DFT results

## α-cristobalite SiO2(101) with 4.9 single Si-OH groups per nm², reaction O-WF5* + BH3 → O-WHF4* + BH2F (ligand swap with a co-reactant; following O-H* + WF6 → O-WF5* + HF; the grafted W is bonded to one O of the surface), lateral cell area of 1.63 nm²
transition-state theory on rev-vdW-DF2//r2SCAN+rVV10 results
remark: not checked against measurements; a higher saddle may lie on the way; a lower path may exist; the products lie above the transition state
base-10 logarithm of the per-site rate (s⁻¹, per free site) of barrier crossing from the gas at 1 Torr and 100 °C: -1.1
base-10 logarithm of the per-site rate (s⁻¹, per free site) of barrier crossing from the gas at 1 Torr and 200 °C: -0.6
base-10 logarithm of the per-site rate (s⁻¹, per free site) of barrier crossing from the gas at 1 Torr and 300 °C: -0.2
base-10 logarithm of the per-site rate (s⁻¹, per free site) of barrier crossing from the gas at 1 Torr and 400 °C: 0.0
log10[k(100 °C)/s⁻¹], starting from the adsorbed state: -0.3
log10[k(200 °C)/s⁻¹], starting from the adsorbed state: 2.3